Computed values

Hg0.25Mg0.75S0.875Te0.125–GaAs0.1875P0.375Sb0.4375 heterointerface on Ge0.9375Sn0.0625(110) by HSE06+SOC -> hole barrier from Hg0.25Mg0.75S0.875Te0.125 into GaAs0.1875P0.375Sb0.4375 -1.52 eV, calculated Eg(Hg0.25Mg0.75S0.875Te0.125) 2.32 eV, calculated Eg(GaAs0.1875P0.375Sb0.4375) 1.18 eV
β-Al0.5In0.5GaO3/β-In0.5Ga1.5O3 on β-In0.25Ga1.75O3(010) by a dielectric-dependent hybrid+SOC (remark: this method failed a lab check: barrier for holes) -> hole barrier from β-Al0.5In0.5GaO3 into β-In0.5Ga1.5O3 0.136 eV
Si0.09375Ge0.90625/ZnS0.5Se0.125Te0.375 on GaAs(110) by HSE06+SOC -> hole barrier from Si0.09375Ge0.90625 into ZnS0.5Se0.125Te0.375 1.14 eV, calculated Eg(Si0.09375Ge0.90625) 0.745 eV, calculated Eg(ZnS0.5Se0.125Te0.375) 2.16 eV
LaInO3–YLuO3 heterointerface on BaSn0.5Ti0.5O3(001) by a dielectric-dependent hybrid+SOC -> hole barrier from LaInO3 into YLuO3 -0.145 eV, calculated Eg(LaInO3) 4.87 eV, calculated Eg(YLuO3) 6.36 eV
SrSn0.5Hf0.5O3–LaScO3 heterointerface on LaScO3(001) by a dielectric-dependent hybrid+SOC -> hole barrier from SrSn0.5Hf0.5O3 into LaScO3 -0.657 eV, calculated Eg(SrHf0.5Sn0.5O3) 6.80 eV, calculated Eg(LaScO3) 6.17 eV
GaN/In0.1875Al0.5625Ga0.25N on GaN(10−10) by HSE06+SOC (remark: this method failed a lab check: barrier for holes) -> hole barrier from GaN into In0.1875Al0.5625Ga0.25N 0.202 eV
Ag0.5K0.5TaO3–Pb0.5Sr0.5TiO3 heterointerface on SrTiO3(001) by a dielectric-dependent hybrid+SOC -> hole barrier from Ag0.5K0.5TaO3 into Pb0.5Sr0.5TiO3 -0.852 eV, calculated Eg(K0.5Ag0.5TaO3) 3.50 eV, calculated Eg(Sr0.5Pb0.5TiO3) 2.54 eV
Zn0.8125Hg0.1875Se–Ge heterointerface on Ge(110) by HSE06+SOC -> hole barrier from Zn0.8125Hg0.1875Se into Ge -1.14 eV, calculated Eg(Hg0.1875Zn0.8125Se) 1.66 eV, calculated Eg(Ge) 0.716 eV
Zn0.125Cd0.375Mg0.5Te–Al0.1875In0.8125Sb heterointerface on Cd0.3125Mg0.6875Te(110) by HSE06+SOC -> hole barrier from Zn0.125Cd0.375Mg0.5Te into Al0.1875In0.8125Sb -1.04 eV, calculated Eg(Zn0.125Cd0.375Mg0.5Te) 2.08 eV, calculated Eg(In0.8125Al0.1875Sb) 0.382 eV
KTaO3/KTa0.25Sb0.75O3 on NaTaO3(001) by a dielectric-dependent hybrid+SOC -> hole barrier from KTaO3 into KTa0.25Sb0.75O3 0.384 eV, calculated Eg(KTaO3) 3.87 eV, calculated Eg(KTa0.25Sb0.75O3) 3.73 eV
Ga0.9375Al0.0625N–Ga0.4375Al0.5625N heterointerface on GaN(0001) by HSE06+SOC (remark: this method failed a lab check: barrier for holes) -> hole barrier from Ga0.9375Al0.0625N into Ga0.4375Al0.5625N 0.289 eV
β-Al0.75In0.5Ga0.75O3/β-Al1.25In0.5Ga0.25O3 on β-Al0.5Ga1.5O3(010) by a dielectric-dependent hybrid+SOC (remark: this method failed a lab check: barrier for holes) -> hole barrier from β-Al0.75In0.5Ga0.75O3 into β-Al1.25In0.5Ga0.25O3 0.231 eV